Simulation summary

gaseous CuF(OH) (name: fluoro(hydroxo)copper) was studied in r²SCAN-D4//ωB97X-D3(BJ) (remark: not checked against measurements), where its VIE equals 11.05 eV.
gaseous CoI(CO)3 (name: tricarbonyliodocobalt) was studied in PBE0-D3(BJ)//ωB97X-D3(BJ) (remark: not checked against measurements; a ground state's spin is unsure), where its VIE equals 8.45 eV, its adiabatic ionization energy equals 8.30 eV and its EA_ad equals 2.15 eV.